DFT results

According to LDA, the neutral arsenic vacancy (next to 1 Al and 3 B) in AlBAs2 (space group R3m) (28-atom supercell) has a mean outward relaxation of the nearest neighbours around the defect of 0.130 angstrom and a largest host-atom relaxation distance of 0.635 angstrom.
According to PBE, a neutral aluminum-on-indium antisite in Al2InN3 (space group Cmc21) (48-atom supercell) has a mean outward relaxation of the nearest neighbours around the defect of -0.212 angstrom and a largest host-atom relaxation distance of 0.216 angstrom.
According to r2SCAN, a neutral Zr vacancy in ZrTi3Si4 (space group Cmc21) (32-atom cell) has a mean outward relaxation of the nearest neighbours around the defect of -0.121 angstrom and a largest host-atom relaxation distance of 0.169 angstrom.
At the r2SCAN level, the neutral titanium vacancy in TiNbAlC (space group P-6m2) (32-atom supercell) shows a mean outward relaxation of the nearest neighbours around the defect of 0.088 angstrom and a largest host-atom relaxation distance of 0.092 angstrom.